largely disordered MgV/HfO2 | r2SCAN (remark: a learned potential made the glass; this method failed its lab check) | eWF: 3.406 eV
crystalline IrTa/Al2O3 | r2SCAN (remark: a learned potential made the glass; this method failed its lab check) | eWF: 4.277 eV
crystalline HfAlN2/ZrO2 | r2SCAN (remark: a learned potential made the glass; this method failed its lab check) | eWF: 3.666 eV
W3Co/HfSiO4 | r2SCAN (remark: a learned potential made the glass; this method failed a lab check: effective work function on HfO₂) | eWF: 4.236 eV